interstitial O in non-crystalline In-Zn oxide of metal ratio In:Zn = 1:5, at a site where it rests at charge 0 as a peroxide ion, with O bonded to In at 2.19 Å, Zn at 2.32 Å, and O bonded to Zn at 1.99 Å, Zn at 2.02 Å, In at 2.34 Å | HSE06 (relaxed in HSE06) (remark: a learned potential made the glass; not checked against measurements, and a related check on crystals missed; the RPA puts such levels lower in energy; one site in one model; includes a lasting rearrangement of the glass) | (0/2-) CTL below the CBM 1.03 eV